First-principles data

Task: estimate the DFT (PBEsol) result for ordered CdS0.5Se0.5 (space group I-42d).
Answer: wavenumber of the lowest-lying optical phonon at the Brillouin zone centre (negative if imaginary) 45.20 1/cm

Q: What does rVV10 give for Tl3Ga3SeS2Te3 (space group P1) (pressure: 1 GPa)?
A: The wavenumber of the lowest-lying optical phonon at the Brillouin zone centre (negative if imaginary) is 26.74 1/cm.

Task: estimate the r2SCAN meta-GGA result for CaY3Pt4Mg2 (space group C2).
Answer: wavenumber of the lowest-lying optical phonon at the Brillouin zone centre (negative if imaginary) 63.72 1/cm

Q: What does HSE06 hybrid DFT give for BeCdHg3S5 (space group R3m)?
A: The wavenumber of the lowest-lying optical phonon at the Brillouin zone centre (negative if imaginary) is 21.72 1/cm.

Q: What does DFT (PBEsol) give for SrGa2B2O7 (space group R32)?
A: The wavenumber of the lowest-lying optical phonon at the Brillouin zone centre (negative if imaginary) is -70.59 1/cm, the average high-frequency dielectric constant is 2.700, the direction-averaged n(0) is 1.643 and the n_e − n_o is -0.046.

Q: What does r2SCAN meta-GGA give for L10 NbIr (+1.6% biaxial strain parallel to (110), zero out-of-plane strain)?
A: The wavenumber of the lowest-lying optical phonon at the Brillouin zone centre (negative if imaginary) is 131.9 1/cm.

Q: What does PET-OMAD-S (machine-learned potential) give for GaAl4N5 (space group I4/m)?
A: The wavenumber of the lowest-lying optical phonon at the Brillouin zone centre (negative if imaginary) is 235.0 1/cm, the direction-averaged lattice contribution to the thermal conductivity at 300 K is 25.33 W m-1 K-1, the lattice thermal conductivity perpendicular to the c axis at 300 K is 24.05 W m-1 K-1, the phonon thermal conductivity along the c-axis at 300 K is 27.88 W m-1 K-1 and the κ_l,avg (300 K, no isotope scattering) is 25.49 W m-1 K-1.

Task: estimate the HSE06 hybrid DFT result for Sc2GaP (space group Cmcm).
Answer: wavenumber of the lowest-lying optical phonon at the Brillouin zone centre (negative if imaginary) 81.04 1/cm

Q: What does DFT (PBEsol) give for CdRh2In (space group Fm-3m)?
A: The wavenumber of the lowest-lying optical phonon at the Brillouin zone centre (negative if imaginary) is 154.8 1/cm.

Q: What does DFT (PBEsol) give for YAuS2 (space group P2/m)?
A: The wavenumber of the lowest-lying optical phonon at the Brillouin zone centre (negative if imaginary) is 35.32 1/cm.

Q: What does r2SCAN meta-GGA give for Cu2SiS3 (space group Cmc2_1) (+2% strain along the [100] axis, no transverse cell relaxation)?
A: The wavenumber of the lowest-lying optical phonon at the Brillouin zone centre (negative if imaginary) is 66.91 1/cm, the average high-frequency dielectric constant is 7.762 and the direction-averaged n(0) is 2.786.

Q: What does DFT (PBEsol) give for YInF4 (space group C2/c) (with the lattice vectors of ScInF4)?
A: The wavenumber of the lowest-lying optical phonon at the Brillouin zone centre (negative if imaginary) is 33.97 1/cm, the average high-frequency dielectric constant is 3.376 and the direction-averaged n(0) is 1.837.

Q: What does HSE06+D3 give for 2H-SnS2 (space group P-3m1) (ε_biax = +0.8% in the (10-10) plane)?
A: The wavenumber of the lowest-lying optical phonon at the Brillouin zone centre (negative if imaginary) is 203.6 1/cm.

Q: What does PET-OMat-S (machine-learned potential) give for RuAu3 (space group Pm-3m) (with the lattice vectors of RuPt3)?
A: The wavenumber of the lowest-lying optical phonon at the Brillouin zone centre (negative if imaginary) is 112.8 1/cm.

Task: estimate the DFT (PBEsol) result for Cs3CdH5 (space group I4/mcm).
Answer: wavenumber of the lowest-lying optical phonon at the Brillouin zone centre (negative if imaginary) 27.93 1/cm, average high-frequency dielectric constant 3.506, direction-averaged n(0) 1.873 and n_e − n_o 0.034

Q: What does SevenNet-0 (machine-learned potential) give for K2TiRuF6 (space group Fm-3m)?
A: The wavenumber of the lowest-lying optical phonon at the Brillouin zone centre (negative if imaginary) is -83.63 1/cm.